SrScPt2In (I-4m2), neutral interstitial C atom (C_i), cell size N_atoms = 25 / r2SCAN+SOC / density of states within about 0.4 eV of the Fermi energy 0.509 states/eV per atom
BaSr2Pd (Cmcm), Sr-site Ca (CaSr), 1 out of 12 / r2SCAN / density of states within about 0.4 eV of the Fermi energy 0.771 states/eV per atom
Mg2YPt9 (P4/mmm), Mg-site Sn (SnMg), 1 out of 4 / PBEsol / density of states within about 0.4 eV of the Fermi energy 0.682 states/eV per atom
Ge7Si4C3 (Cm) / r2SCAN / density of states within about 0.4 eV of the Fermi energy 0.072 states/eV per atom
CaY2ZrP4 (P2/m) / HISS / density of states within about 0.4 eV of the Fermi energy 0.073 states/eV per atom
Ba3Sn8Bi (P3m1) / HSE06 / density of states within about 0.4 eV of the Fermi energy 0.413 states/eV per atom
Mg2Y2Rh4SnSi3 (Cm) / r2SCAN / density of states within about 0.4 eV of the Fermi energy 0.423 states/eV per atom / mixing energy relative to MgYRh2Sn2 and MgYRh2Si2 in the P-3m1 structure 6.024 meV/atom
W2B3 (Imm2), neutral W vacancy (8-fold site), 25-atom cell / rev-vdW-DF2 / density of states within about 0.4 eV of the Fermi energy 0.251 states/eV per atom
CaRu4Sn6 (I-42m) / HISS / density of states within about 0.4 eV of the Fermi energy 0.362 states/eV per atom
zirconium monophosphide (R3m) / LDA / density of states within about 0.4 eV of the Fermi energy 0.286 states/eV per atom
MgCu2SnTe4 (P-42m), neutral Sn vacancy (VSn), cell size N_atoms = 32 / BEEF-vdW / density of states within about 0.4 eV of the Fermi energy 0.539 states/eV per atom
Ge3C2 (I-4m2) / SOGGA / density of states within about 0.4 eV of the Fermi energy 0.107 states/eV per atom
hafnium diantimonide (P4/nmm), Hf-site Ti (TiHf), 1 out of 8 / r2SCAN+SOC / density of states within about 0.4 eV of the Fermi energy 0.338 states/eV per atom
Hf5Ta2C7 (P-1), neutral C vacancy (VC) (next to 5 Hf and 1 Ta), cell size N_atoms = 28 / r2SCAN / density of states within about 0.4 eV of the Fermi energy 0.211 states/eV per atom
LaSnSe (I4/mmm) / rev-vdW-DF2 / density of states within about 0.4 eV of the Fermi energy 0.512 states/eV per atom
Ba2LuIrO6 (Fm-3m), Pb substituting for Ir, 1 in 4 / vdW-DF-C09 / density of states within about 0.4 eV of the Fermi energy 0.354 states/eV per atom / spin polarisation of the electronic states near the Fermi level -25.82 % / net μ_spin per cell 5.95 μB / highest spin magnetic moment among all atomic sites 0.990 μB
La3Pd3Ag3Al5Ga (P2), distant pair / HISS / density of states within about 0.4 eV of the Fermi energy 0.510 states/eV per atom
GeSi13C2 (Cm) / vdW-DF-C09 / density of states within about 0.4 eV of the Fermi energy 0.111 states/eV per atom
Ti3Ag3S8 (R-3m) / N12 / density of states within about 0.4 eV of the Fermi energy 0.353 states/eV per atom
Ca5Ir3O12 (P-62m), Ca-site Mg (MgCa) (7-fold site), 1 out of 10 / PBEsol / density of states within about 0.4 eV of the Fermi energy 0.524 states/eV per atom
SrPt6Ga4 (P-6m2), Ga-site Hg (HgGa) (9-fold site), 1 out of 12 / r2SCAN+SOC / density of states within about 0.4 eV of the Fermi energy 0.337 states/eV per atom
Zr3GeN2 (P63/mmc) / HISS / density of states within about 0.4 eV of the Fermi energy 0.271 states/eV per atom
Ta6Mo5Co (Immm), neutral Mo vacancy (VMo) (site 3 of 3), cell size N_atoms = 24 / r2SCAN+rVV10 / density of states within about 0.4 eV of the Fermi energy 0.655 states/eV per atom
Y4IrSi7 (P-6m2), middle pair / PBEsol (remark: doubtful) / density of states within about 0.4 eV of the Fermi energy 0.349 states/eV per atom
zirconium monosulfide (P4/nmm), S-site P (PS), 1 out of 16 / GFN1-xTB (tight binding) / density of states within about 0.4 eV of the Fermi energy 3.338 states/eV per atom
D022 TiAl3 (I4/mmm) / rev-vdW-DF2 / density of states within about 0.4 eV of the Fermi energy 0.466 states/eV per atom
EuRhSi3 (I4mm) / HSE06 / density of states within about 0.4 eV of the Fermi energy 0.332 states/eV per atom / spin polarisation of the electronic states near the Fermi level 15.15 % / highest spin magnetic moment among all atomic sites 6.834 μB
Ta2NbV3N6 (P-6), neutral Ta vacancy (site 2 of 2), 36-atom cell / HSE06 / density of states within about 0.4 eV of the Fermi energy 0.183 states/eV per atom
La8PtAs3Te4 (R-3m), Te-site S (STe) (site 1 of 2), 1 out of 8 / r2SCAN+SOC / density of states within about 0.4 eV of the Fermi energy 0.577 states/eV per atom
VTa4NbC6 (P3m1), neutral Nb vacancy (Vac_Nb), cell size N_atoms = 48 / HSEsol / density of states within about 0.4 eV of the Fermi energy 0.246 states/eV per atom
HfNbO4 (P-421m) / r2SCAN / density of states within about 0.4 eV of the Fermi energy 0.567 states/eV per atom
PdNiZn5 (P4/mmm) / r2SCAN+rVV10 / density of states within about 0.4 eV of the Fermi energy 0.331 states/eV per atom